First-principles data

compound  case  method  remark  log₁₀ of the barrier-crossing rate (s⁻¹ per free site) from the gas phase at 25 °C and 1 Torr  log₁₀ of the barrier-crossing rate (s⁻¹ per free site) from the gas phase at 250 °C and 1 Torr  log₁₀ of the barrier-crossing rate (s⁻¹ per free site) from the gas phase at 600 °C and 1 Torr  log10 of the elementary-step rate constant in s⁻¹ from the adsorbed state at T = 25 °C  log10 of the elementary-step rate constant in s⁻¹ from the adsorbed state at T = 250 °C  log10 of the elementary-step rate constant in s⁻¹ from the adsorbed state at T = 600 °C
amorphous SiO2 with 4.1 F per nm²  etch step (*O)2SiF2 + HF(g) → (*O)SiF3 + *OH (HF breaking the Si-O back bond; once the site has reacted with 1 HF), at the Si that starts bonded to F at 1.56, F at 1.57, O at 1.60 and O at 1.60 Å, whose 1.60 Å bond breaks, 1.45 nm² cell  transition-state theory on HSE06-D3(BJ)//r2SCAN+rVV10 with a CCSD(T) cluster correction  r2SCAN+rVV10 missed its lab check on barriers; one patch of a glass that a learned potential made; one site of one small amorphous model; the surface is metastable, as it has a lower form  -14.8  -7.6  -3.7  -9.2  -0.2  4.6